First-principles data

YB6 (Pm-3m, No. 221), 2.5 GPa by DFT-PBEsol (remark: doubtful) → intrinsic resistivity at 300 K 69.5 uOhm cm; vs observed: YB6 (Pm-3m) at ambient pressure: resistivity = 38.7 μΩ cm (ceramic, 298 K, sintered)
TaSi2C3 (I-4m2, No. 119), cell parameters taken from TiSi2C3 by DFT (LDA) → density of states N(E) averaged over approximately E_F ± 0.2 eV 0.356 states/eV per atom